compound	space group	case	functional	remark	result
IrCl(CO)<sub>3</sub>* + O* → IrCl(CO)<sub>2</sub>* + CO<sub>2</sub>* on Ir(111) predosed to 7.8 O per nm²	-	cell cross-section 1.03 nm^2	r²SCAN+rVV10//rev-vdW-DF2	the same calculation in rev-vdW-DF2 missed its lab check on clean surfaces' barriers; the barrier may be too high, as the path starts above the reactants' lowest state; the layer rearranges into a higher form than its reference, and a lower one may exist; the barrier may be too low, as DFT didn't follow the whole path; a lower path may have been missed; DFT didn't follow the whole path	activation barrier from the separately adsorbed reactants 1.25 eV
the reaction MoCl4* + Si* → MoCl3* + SiCl* on Si-terminated Mo3Si(110) precovered with 8.9 Si per nm²	-	1.35 nm² cell	harmonic transition-state theory on optB88-vdW//rev-vdW-DF2	the same calculation in rev-vdW-DF2 missed its lab check on clean surfaces' barriers; may be too fast, as any rise to the separated fragments isn't counted	log10 of the forward rate constant in s⁻¹ (200 °C, per site at unit coverages) 7.3; log10 of the forward rate constant in s⁻¹ (300 °C, per site at unit coverages) 8.3; log10 of the forward rate constant in s⁻¹ (400 °C, per site at unit coverages) 9.0
M-phase (P21/c) Hf<sub>0.5</sub>Zr<sub>0.5</sub>O<sub>2</sub> (001) film with 6 layers of metal ions and vacuum on both sides	-	planes alternating Hf and Zr, 2×1 in-plane supercell, unpassivated, 2 La substituting Hf plus 1 O vacancy per 53 Å² surface cell, dopants in the second cation layer from the lower-vacuum-level face of the undoped film	r²SCAN+rVV10	not checked against measurements; the doped film is only metastable	mean change on doping in the bond vectors of cation layer 1 (counted from the face with the higher vacuum level before doping) 0.04 Å; mean change on doping in the bond vectors of cation layer 2 (counted from the face with the higher vacuum level before doping) 0.04 Å; mean change on doping in the bond vectors of cation layer 3 (counted from the face with the higher vacuum level before doping) 0.08 Å; mean change on doping in the bond vectors of cation layer 4 (counted from the face with the higher vacuum level before doping) 0.24 Å; mean change on doping in the bond vectors of cation layer 5 (counted from the face with the higher vacuum level before doping) 0.71 Å; mean change on doping in the bond vectors of cation layer 6 (counted from the face with the higher vacuum level before doping) 0.51 Å
Si(100)(2×1) with two H atoms per dimer (one on each Si)	-	etch step (*Si)2(*SiH)Si• + CH2F2(g) → (*Si)2(*SiH)SiF + CH2F(g) (the dangling bond taking F from CH2F2), supercell cross-section 1.18 nm²	transition-state theory on RPBE//r²SCAN+rVV10	r2SCAN+rVV10 missed its lab check on barriers; semilocal DFT tends to lower or remove radicals' barriers	log10 of the rate of crossing the barrier in s⁻¹ (from the gas at 1 Torr, per free site, 25 °C) -14.5; log10 of the rate of crossing the barrier in s⁻¹ (from the gas at 1 Torr, per free site, 250 °C) -7.0; log10 of the rate of crossing the barrier in s⁻¹ (from the gas at 1 Torr, per free site, 600 °C) -2.8
hexagonal Ru	P6<sub>3</sub>/mmc, hexagonal	randomly distributed As_Ru substitutional defects, N<sub>defects</sub>/N<sub>sites</sub> = 3.1/100	GGA-PBEsol	-	root-mean-square displacement of the atoms from their lattice sites 0.03 Å; largest principal strain against the perfect crystal at equal volume (in any cell, uncertain by up to 2 points) 0.2 %
In-adatom-stabilized clean InN(0001)-(2×2) surface	-	reaction Si2H6(g) → SiH3* + SiH3* (dissociative adsorption; SiH3 goes to the In adatom and SiH3 to the In rest atom) at an adatom and the nearest rest atom (bare In and bare In), periodic surface cell, 1.30 nm²	r²SCAN+rVV10	this method missed its lab check on barriers; a lower path may exist; its electronic state is in doubt	transition-state energy (relative to the separated reactants) 0.42 eV; reverse barrier 1.28 eV
exit-channel complex of the protolysis InF<sub>2</sub>I(g) + HI(g) → InFI<sub>2</sub>(g) + HF(g)	-	spin-zero state	ωB97X-D3(BJ)	-	In-F distance (bond that the reaction breaks) 2.35 Å; In-F Mayer bond order (bond that the reaction breaks) 0.27; H-I distance (bond that the reaction breaks) 4.07 Å; H-I Mayer bond order (bond that the reaction breaks) 0.00; In-I distance (bond that the reaction forms) 2.58 Å; In-I Mayer bond order (bond that the reaction forms) 1.13
perovskite SrZrO<sub>3</sub> with 1 Mg_Zr and 2 Ta_Zr substitutions in 8 formula units	-	space group P-1, lowest-energy configuration sampled, fully relaxed at zero pressure	r²SCAN+rVV10	not checked against measurements	mean bond length of Sr 2.696 Å; shortest bond of Sr 2.475 Å; effective coordination number of Sr 8.6; largest displacement of Sr from its ideal site 0.26 Å; mean bond length of Mg 2.093 Å; shortest bond of Mg 2.036 Å
AlN(10-10), with one NH2 on each top Al and one H on each top N	-	band of the symmetric Hf-N stretch of NH2 bonded to Hf (one mode per cell) at the reacting site before the step N-H* + N-Hf(NH2)3* → (N)2Hf(NH2)2* + NH3 (earlier: HfCl4 binds at N-H and loses Cl as HCl, then NH3 replaces the grafted group's Cl with NH2, releasing HCl (three times)), 0.9 nm² cell	GGA-PBEsol	not checked against measurements; another conformer than in r2SCAN+rVV10	infrared intensity (per cell, field normal to the surface) 53 km/mol
bare tetragonal SrTiO3(001), SrO-ended	-	ordered monolayer of the amine C10H6F17N (R-NH2 → RNH2*, R = 1H,1H,2H,2H-perfluorodecyl), packing density 3.3 molecules/nm², 1 per supercell	BEEF-vdW on rev-vdW-DF2 geometries	this kind of calculation missed its lab check; such changes were mostly too negative	change in work function on coating (the step in the vacuum level, with no band bending) -0.36 eV
reaction of HF with Ge(OH)<sub>3</sub>–OSiH<sub>3</sub> (model compound for oxidized SiGe) that cleaves the Ge–O linkage in aqueous solution	-	6 additional explicit H₂O, etchant at 1 mol L⁻¹, associative reaction path	ωB97M-V/SMD//B3LYP-D4	this method missed its lab check	Gibbs energy barrier at 25 °C (largest rise from the reactants or any minimum reached first) 36.8 kJ/mol; log10 of the Eyring rate per bond in s⁻¹ (25 °C, 1 mol/L of etchant) 6.3; log10 of the second-order Eyring rate constant per bond in L mol⁻¹ s⁻¹ (25 °C, dilute limit) 6.3
amorphous MoN with one added V atom	-	geometry-optimized from the largest cavities, site average	r²SCAN	a learned potential made the glass	Bader charge of V (at the easiest hop's saddle) 1.47 e; Bader volume of V (at the easiest hop's saddle) 9.2 Å³; magnetic moment of V (at the easiest hop's saddle) 0.5 μB; distance from V to its nearest atom (at the easiest hop's saddle) 1.89 Å
Ge(111), with one H on each top Ge atom	-	etch step (*Ge)GeF3 → *GeF + GeF2(g) (GeF2 leaving; once the site has reacted with 2 HF), 1.25 nm² cell	r²SCAN+rVV10	its k-points omit Γ, so the gap may be too wide	highest occupied level of the slab (before the step, relative to vacuum) -5.44 eV; lowest unoccupied level of the slab (before the step, relative to vacuum) -3.98 eV
cubic ordered ZnSe<sub>0.25</sub>S<sub>0.75</sub>	P-43m, cubic	substitutional P on the S site, ordered alloy	r²SCAN with HSE06 band edges + a polaron self-interaction correction	may be too deep; the host's gap may be too narrow; this method missed its lab check	transition level above valence band (0/-1) 0.86 eV; transition level below conduction band (0/-1) 2.17 eV
amorphous Ga-Zn oxide (Ga:Zn = 1:2)	-	O atom (bonded to 4 Zn; 3.89 Å from the defect) at interstitial H (charge -1; as H on metal; nearest metals Zn at 1.6 Å, Zn at 2.0 Å, Zn at 2.7 Å, Zn at 2.9 Å and Zn at 3.0 Å)	LAK on r²SCAN geometries	such values missed their lab check; a learned potential made the glass; usually not the lowest form at this charge; includes a lasting rearrangement of the glass	quadrupole coupling C_Q of ¹⁷O 0.98 MHz
amorphous InGaZnO_x (In/Ga/Zn molar ratio 3/1/1)	-	In atom (neighbours O at 2.13, 2.14, 2.17 and 2.38 Å; nearest metal Zn at 3.06 Å; 2.32 Å from the defect) with the most spin in its sphere at an O vacancy holding one H (charge 0; as H on metal; the missing O was bonded to 2 In and 2 Zn; nearest metals Zn at 1.9 Å, In at 2.3 Å, In at 2.3 Å, Zn at 2.5 Å and Zn at 3.1 Å)	r²SCAN	not checked against measurements; a learned potential made the glass; it may ionize in a larger cell; this method's Ga and In couplings were 30 to 70% too small in two measured radicals; the isotropic part lacks core polarization; this form is never the stable one in HSE06	isotropic ¹¹⁵In hyperfine coupling 4504 MHz; principal ¹¹⁵In hyperfine value (smallest in size) 4429 MHz; principal ¹¹⁵In hyperfine value (middle in size) 4433 MHz; principal ¹¹⁵In hyperfine value (largest in size) 4648 MHz
Ge-substituted BP (F-43m, P-site dopant fraction 6.25%, dopant concentration 2.7×10²¹ cm⁻³)	-	non-SOC calculation, ordered array of neutral impurities, host at its undoped r2SCAN lattice constants	TASK on r²SCAN geometries	not checked against measurements	Fermi level below the valence band edge (undoped host with as many holes in jellium) 0.622 eV
monoclinic HfO2	P21/c	In on Hf's site next to interstitial Li, charge -1, spin 1/2, about C1 symmetry, nucleus: Hf with 7 O at 2.08 to 2.24 Å, 3.23 Å from the atom with the most spin	DD-PBE0 on HSE06 geometries	hardly checked against measurements for such a metal; this charge is never the stable one; the orbital term is left out, and may be large; the isotropic part lacks core polarization	isotropic ¹⁷⁷Hf hyperfine coupling a -17.9 MHz; axial ¹⁷⁷Hf hyperfine coupling b (A∥ = a + 2b) 5.36 MHz
non-polar orthorhombic (Pbcn) HfO2 with La on 3.12% of the cation sites and H on 1.56% of the anion sites	-	stress-free, one quasi-random Hf31LaO63H cell	HSE06 on r²SCAN+rVV10 geometries	not checked against measurements	energy relative to the polar Pca21 phase 0.5 meV per formula unit
aqueous cleavage of the Ge-H bond of GeH3-H by F⁻ with NH4⁺	-	adduct-free direct pathway, 1 M etchant as a preformed complex, 3 added explicit waters	ωB97M-V/C-PCM//B3LYP-D4	this method missed its lab check; the change with temperature is unreliable; ωB97M-V's barriers for Ge and SiGe are far above those from measured etch rates	log10 of the Eyring rate per bond in s⁻¹ (80 °C, 1 mol/L of preassociated etchant) -10.4
the aqueous cleavage of the Al-As bond of Al(OH)2(H2O)-AsH2 (a cluster model of AlAs) by HF	-	3 further explicit waters, etchant at 1 mol/L, a path on which the metal first binds the new group	B3LYP-D4/C-PCM	this method missed its lab check; the metal has fewer neighbors than in many solids, so may react far more easily than its film; the metal may hold too few waters; ωB97M-V's barriers on metals are below measured ones	Gibbs energy rise at 25 °C (between the two points that set ωB97M-V's barrier) 43.2 kJ/mol
[Fe(H<sub>2</sub>O)<sub>6</sub>]²⁺ + Br⁻ = [FeBr(H<sub>2</sub>O)<sub>5</sub>]⁺ + H<sub>2</sub>O in aqueous solution	-	-	r²SCAN-D4/SMD//B3LYP-D4 with no outer waters	the same calculation in ωB97M-V/SMD missed its lab check; the method's mean absolute error on like measurements is 10.1 log units	log10 of the binding constant at 25 °C 6.9
m-ZrO<sub>2</sub>	-	pair made of substitutional Ca on the Zr site and substitutional Ti on the Zr site, charge-state-specific ground-state geometry	r²SCAN	not checked against measurements	relaxation volume (charge -2, Fermi level at the valence band top) 5.8 Å³; relaxation volume (charge -2, Fermi level at the conduction band bottom) 5.5 Å³; slope of the formation energy with tensile biaxial strain in the (001) plane (charge -2, Fermi level at the valence band top) -68 meV/%; slope of the formation energy with tensile strain under uniaxial stress along [100] (charge -2, Fermi level at the valence band top) -99 meV/%
Si<sub>3</sub>H<sub>8</sub>* → SiH<sub>3</sub>SiHSiH<sub>3</sub>* + H* step on Si-terminated TaSi<sub>2</sub>(10-12) at a N(CH<sub>3</sub>)<sub>2</sub> precoverage of 3.9 nm⁻²	-	cell cross-section 1.53 nm^2	harmonic transition-state theory on RPBE//rev-vdW-DF2	the surface itself rearranges; the layer rearranges into a higher form than its reference, and a lower one may exist; an adsorbed state may be short-lived; the saddle has no imaginary mode on a rigid slab; the saddle is mainly another motion than the bond's breaking	log10 of the backward rate constant in s⁻¹ (300 °C, per site at unit coverages) -0.6